First-principles data

We ran DFT (r2SCAN) on YHf4Zn5 (P4/mmm) and found that its imaginary part of the interband dielectric function at 0.5 eV is 43, its imaginary part of the interband dielectric function at 0.75 eV is 27, its imaginary part of the interband dielectric function at 1 eV is 28, its imaginary part of the interband dielectric function at 1.25 eV is 28, its imaginary part of the interband dielectric function at 1.5 eV is 26 and its imaginary part of the interband dielectric function at 2 eV is 26.

When Sr4Pd2Al3 (C2/m) is calculated with DFT (r2SCAN), the imaginary part of the interband dielectric function at 0.5 eV is 71, the imaginary part of the interband dielectric function at 0.75 eV is 45, the imaginary part of the interband dielectric function at 1 eV is 29, the imaginary part of the interband dielectric function at 1.25 eV is 20, the imaginary part of the interband dielectric function at 1.5 eV is 18 and the imaginary part of the interband dielectric function at 2 eV is 8.8.

We ran DFT (r2SCAN) on Sc5SiS5 (C2/m) and found that its imaginary part of the interband dielectric function at 0.5 eV is 3.7, its imaginary part of the interband dielectric function at 0.75 eV is 2.8, its imaginary part of the interband dielectric function at 1 eV is 3.0, its imaginary part of the interband dielectric function at 1.25 eV is 4.1, its imaginary part of the interband dielectric function at 1.5 eV is 6.6 and its imaginary part of the interband dielectric function at 2 eV is 6.6.

We ran r2SCAN+rVV10 on Ba2Au4SnBi3 (P-4m2) and found that its imaginary part of the interband dielectric function at 3 eV is 13 and its imaginary part of the interband dielectric function at 5 eV is 7.0.

We ran DFT (r2SCAN) on Ca2AgIn (P4/mmm) and found that its imaginary part of the interband dielectric function at 3 eV is 6.9 and its imaginary part of the interband dielectric function at 5 eV is 3.8.

When ZrP2 (Pnma) is calculated with DFT (r2SCAN), the imaginary part of the interband dielectric function at 0.5 eV is 26, the imaginary part of the interband dielectric function at 0.75 eV is 28, the imaginary part of the interband dielectric function at 1 eV is 27, the imaginary part of the interband dielectric function at 1.25 eV is 19, the imaginary part of the interband dielectric function at 1.5 eV is 18 and the imaginary part of the interband dielectric function at 2 eV is 16.

When TaWO6 (Fm-3m) is calculated with DFT (r2SCAN), the imaginary part of the interband dielectric function at 3 eV is 3.7 and the imaginary part of the interband dielectric function at 5 eV is 5.8.

When Mg3Rh2Ga3 (Cmcm) is calculated with DFT (r2SCAN), the imaginary part of the interband dielectric function at 0.5 eV is 107, the imaginary part of the interband dielectric function at 0.75 eV is 57, the imaginary part of the interband dielectric function at 1 eV is 39, the imaginary part of the interband dielectric function at 1.25 eV is 30, the imaginary part of the interband dielectric function at 1.5 eV is 19 and the imaginary part of the interband dielectric function at 2 eV is 14.

When Ca6InO8 (Fm-3m) is calculated with DFT (r2SCAN), the imaginary part of the interband dielectric function at 3 eV is 0.00 and the imaginary part of the interband dielectric function at 5 eV is 0.47.

When Y4PdAg3 (P4/mmm) is calculated with DFT (r2SCAN), the imaginary part of the interband dielectric function at 3 eV is 5.1 and the imaginary part of the interband dielectric function at 5 eV is 6.9.

When Ag2Au6Sn (C2/m) is calculated with DFT (r2SCAN), the imaginary part of the interband dielectric function at 0.5 eV is 92, the imaginary part of the interband dielectric function at 0.75 eV is 60, the imaginary part of the interband dielectric function at 1 eV is 39, the imaginary part of the interband dielectric function at 1.25 eV is 20, the imaginary part of the interband dielectric function at 1.5 eV is 15 and the imaginary part of the interband dielectric function at 2 eV is 10.

When La4COS2 (P2/m) is calculated with DFT (r2SCAN), the imaginary part of the interband dielectric function at 3 eV is 3.1 and the imaginary part of the interband dielectric function at 5 eV is 4.3.

We ran DFT (r2SCAN) on Ag4Au3Zn4 (Imm2) and found that its imaginary part of the interband dielectric function at 3 eV is 5.6 and its imaginary part of the interband dielectric function at 5 eV is 3.8.

When Y9C4OI8 (Pmmn) is calculated with r2SCAN+rVV10, the imaginary part of the interband dielectric function at 0.5 eV is 0.79, the imaginary part of the interband dielectric function at 0.75 eV is 3.5, the imaginary part of the interband dielectric function at 1 eV is 1.7, the imaginary part of the interband dielectric function at 1.25 eV is 0.25, the imaginary part of the interband dielectric function at 1.5 eV is 0.55 and the imaginary part of the interband dielectric function at 2 eV is 2.2.

When Sr2Co4GaSi3 (P4mm) is calculated with DFT (r2SCAN), the imaginary part of the interband dielectric function at 3 eV is 12 and the imaginary part of the interband dielectric function at 5 eV is 5.7.

When Ta2RuB2 (P4/mbm) is calculated with DFT (r2SCAN), the imaginary part of the interband dielectric function at 3 eV is 18 and the imaginary part of the interband dielectric function at 5 eV is 12.